ZrCl4 (P2/c), -2.4% (001) biaxial strain | PET-OMat-S+D3(BJ) (machine-learned potential) | strain-induced change in total energy: 2.241 meV/atom | mean biaxial stress (tension positive): -0.584 GPa